Computed values

an O vacancy in the interface region of nitrided SiO₂ on Si(001) (0.9 Å deep on the Si side of interface 1, 2 Si bonds at the site) was studied in HSE06 (remark: one site in one model; one charge is only metastable; this method missed its lab check; includes rebonding), where its unrelaxed charge transition level (-1 → 0, initial-state geometry) with respect to the valence band top of Si equals 0.62 eV, its reorganization energy in the final charge state, q = -1 → 0 equals 2.37 eV and its configuration coordinate displacement ΔQ for the 0/-1 transition equals 9.1 amu^½ Å.